DFT results

| Crystal | Symmetry | Case | Theory | DOS near EF (about ±0.2 eV) [states/eV per atom] |
|---|---|---|---|---|
| orthorhombic UReB4 | Cmmm, no. 65 | (010)-oriented surface, 4.6 Å film | r2SCAN meta-GGA | 0.664 |